First-principles data

- non-crystalline In–Ga–Zn oxide with [In]:[Ga]:[Zn] = 1:3:2, O atom (neighbours Ga at 1.86 Å (which has 3 O), Ga at 1.87 Å (4 O), Ga at 1.88 Å (4 O); 3.07 Å from the defect) at an O vacancy (charge +1; the missing O was bonded to 2 Ga and 1 Zn; nearest metals Ga at 1.6 Å, Zn at 1.9 Å, Ga at 2.5 Å, Ga at 3.0 Å and In at 3.5 Å): HSE06 on r2SCAN geometries (remark: a learned potential made the glass; it may ionize in a larger cell; this form is never the stable one in HSE06) Ns↑ − Ns↓ in the atom's PAW sphere 0.009 electrons, p component of the local spin magnetization in the PAW sphere 0.037 electrons
- initially bare cubic TaN(100), after replacing 2.6 N per nm² by O, removal of one surface atom as NO(g), 0.77 nm² surface cell: r2SCAN+rVV10 (remark: not checked against measurements; a rebuilt layer, which a real surface needn't reach; an upper bound; r2SCAN+rVV10's magnetism here may be an artefact; the starting surface has a lower form) E_rem, lowest value among the sites found, any ligands sourced from the surface 7.77 eV
- clean monoclinic HfO2(-111) slab, surface Hf atom (bonded to 6 O, and to O of the adsorbate; 1.1 Å below the adsorbate-free surface's top heavy atom) beside intact adsorbed N2O, coverage = 0.76/nm2: r2SCAN ΔSCF on r2SCAN+rVV10 geometries (remark: its lab check passed, but had no case like this; less sure for a transition metal in a compound) hafnium 4f7/2 core-electron binding energy shift (ΔCEBE) from the same level in the substrate 0.31 eV, initial-state contribution to the substrate-referenced hafnium 4f7/2 binding-energy shift 0.23 eV, final-state (screening) contribution to the Hf 4f7/2 binding energy shift from the substrate line 0.08 eV
- Si(110) surface with each topmost Si atom bonded to one H atom, etch step H2O2(g) → H2O (near the surface, with no covalent bond to it) + O (on the site's own Si and its neighbour Si), with the surface's Si-Si parted (the first reaction of H2O2 near the Si-Si back bond of (*Si)(*SiH)2Si(OH)), 1.25 nm² surface cell: HSE06-D3(BJ)//r2SCAN+rVV10 with a CCSD(T) cluster correction (remark: r2SCAN+rVV10 missed its lab check on barriers; another bond may react more easily) energy barrier from the adsorbed reactants to the transition state 1.11 eV, ΔE‡ measured from the separated reactants 0.77 eV, reverse barrier height 6.19 eV
- beta-Ga2O3 (C2/m), vacancy–sulfur defect pair (VO–SO), charge +2, on the O site with 4 Ga at 1.87 to 2.07 Å and the O site with 3 Ga at 1.84 to 1.94 Å, atom: O with 4 Ga at 1.88 to 2.06 Å, 4.6 Å from the defect: r2SCAN ΔSCF (remark: such values missed their lab check) O 1s BE shift referenced to the same crystallographic site in the pristine host 1.13 eV, O 1s binding energy minus its site-averaged value in the defect-free lattice 0.90 eV, initial-state contribution to the O 1s core-level shift relative to the same site in the perfect crystal 1.28 eV, core-hole screening component of the oxygen 1s XPS chemical shift vs. the same crystallographic site in the defect-free crystal -0.15 eV
- non-crystalline In–Ga–Zn oxide with [In]:[Ga]:[Zn] = 1:1:2, O atom (bonded to 2 Ga and 1 Zn; 3.99 Å from the defect) at interstitial H (charge -1; as a hydroxyl; nearest metals Ga at 2.3 Å, Zn at 2.4 Å, Zn at 2.5 Å, Zn at 2.5 Å and In at 3.1 Å): LAK on r2SCAN geometries (remark: such values missed their lab check; a learned potential made the glass; it may ionize in a larger cell; metals trap two of the electrons, and in HSE06 such forms are almost never as stable as charge +1) ¹⁷O C_Q 3.63 MHz
- isolated Au adatom on clean β-Mo2N(001): transition-state theory on rev-vdW-DF2 (remark: the same calculation in r2SCAN+rVV10 missed its lab check on barriers) hopping rate per path in the easiest direction at 25 °C 0.00053 s⁻¹, hopping rate per path in the easiest direction at 100 °C 0.78 s⁻¹, hopping rate per path in the easiest direction at 250 °C 3200 s⁻¹, hopping rate per path in the easiest direction at 400 °C 320000 s⁻¹
- low-density a-InGaZnO4 model with ρ = 4.75 g·cm⁻³, O atom (bonded to 2 In and 1 Zn; 4.00 Å from the defect) at interstitial H (charge -1; as a hydroxyl; nearest metals Zn at 2.5 Å, In at 2.7 Å, In at 2.7 Å, Ga at 2.9 Å and Ga at 3.6 Å): r2SCAN meta-GGA (remark: such values missed their lab check; a learned potential made the glass; it may ionize in a larger cell; metals trap two of the electrons, and in HSE06 such forms are almost never as stable as charge +1) ¹⁷O C_Q 4.19 MHz, EFG asymmetry parameter η 0.78
- amorphous Si3N4 with 4.3×10¹⁴ cm⁻² NH2 and 4.3×10¹⁴ cm⁻² NH, reaction N-H* + MoO2Cl2 → N-MoO2Cl* + HCl at a full inhibitor layer of CF3C2H4SH (bound by CF3C2H4SH + NH2* → C3H4SF3* + NH3; 3.4 per nm²), 1.16 nm² supercell, gas pressure 10 Pa: transition-state theory on HSE06-D3(BJ)//r2SCAN+rVV10 (remark: not checked against measurements; an unconfirmed saddle; its edge-sharing tetrahedra may be unusually reactive; one patch of a glass that a learned potential made; the separated products may be too high; the slab has a lower form; with estimated vibrations) log10 of the net turnover frequency in s⁻¹ at 250 °C, neglecting competing reactions -8.8, log10 of the net turnover frequency in s⁻¹ at 400 °C, neglecting competing reactions -6.9, log10 of the net turnover frequency in s⁻¹ at 550 °C, neglecting competing reactions -5.6
- antiparallel HfSe2 homobilayer switching from AbC AcB to AbC BaC stacking by interlayer sliding, compressive normal stress of 4 GPa across the layers, letters run bottom to top, capital letters denote anions: DFT-LDA (remark: not checked against measurements) 2D elastic stiffness c11 (single layer) 75.6 N/m, 2D elastic stiffness c12 (single layer) 14.1 N/m
- cubic W (Im-3m), Co_W at the (112) CTB: r2SCAN meta-GGA magnetic moment of Co at the site nearest the fault plane 1.83 μB, magnetic moment of Co far from the fault 1.90 μB
- zinc and molybdenum co-doped GaN, rocksalt phase, at 12.5% and 4.17% of the cation sites, respectively, cell and ions relaxed to zero stress, single Ga40Zn6Mo2N48 SQS cell: GGA-PBEsol (remark: not checked against measurements) a-axis length 4.249 Å
- SiBr4 adsorbed on Ru(0001), with a quarter layer of O in hcp hollows (2×2), coverage 0.99 per nm², reacted: split into SiBr2 (on O and Ru) and 2 × Br (on Ru), 2 Br-Si bonds opened: rev-vdW-DF2 (remark: not checked against measurements; other products may be lower) reactive adsorption energy E_ads vs. gas-phase adsorbate (more negative = stronger binding) -3.69 eV
- stack of α-In2Se3-type Ga2Se3 (fourfold side up), α-In2Se3-type Ga2Se3 (fourfold side down) and α-In2Se3-type Ga2Se3 (fourfold side down) (bottom to top) in AcBbA BaAcB AbBcA stacking, site letters run upward through the stack, cations lowercase and anions uppercase: r2SCAN+rVV10 (remark: not checked against measurements; rough, as the gap is nearly or fully closed) out-of-plane distance between the interfacial atomic planes of layers 1 and 2 from the bottom 3.315 Å, out-of-plane distance between the interfacial atomic planes of layers 2 and 3 from the bottom 3.254 Å
- gas-phase oxidative addition of H2 to Rh(acac) to form RhH2(acac), acac: acetylacetonate: transition-state theory with Eckart tunneling on ωB97M-V//ωB97X-D3(BJ) (remark: this method missed its lab check on rates; in ωB97M-V at 300 °C it's limited by collisions, so only an upper bound; a ground state's spin is unsure; a lower saddle may exist; needs a change of spin, so may be far slower; overstated, as the saddle lies below the reactants; may be far slower at low pressure) log10 k (k in cm³ molecule⁻¹ s⁻¹, 100 °C, singlet path, high-pressure limit) -8.8, log10 k (k in cm³ molecule⁻¹ s⁻¹, 200 °C, singlet path, high-pressure limit) -8.8, log10 k (k in cm³ molecule⁻¹ s⁻¹, 300 °C, singlet path, high-pressure limit) -8.8, log10 k (k in cm³ molecule⁻¹ s⁻¹, 400 °C, singlet path, high-pressure limit) -8.9
- outward diffusion of O at the Ni/Si-terminated NiSi(111) surface, axes b < a < c, 1.3 O atoms/nm², from its most stable site 2.15 to 4.3 Å deep to that up to 2.15 Å deep: BEEF-vdW on rescaled rev-vdW-DF2 geometries (remark: not checked against measurements; a lower minimum on the inner side makes the barrier from there higher; the saddle leads to a state with a displaced host atom) overall activation energy (no ZPE) 0.66 eV